First-principles data

Y6As2P3Te in C2/m was studied in MACE-MPA-0 (machine-learned potential), where its enthalpy of formation equals -1.60 eV atom⁻¹.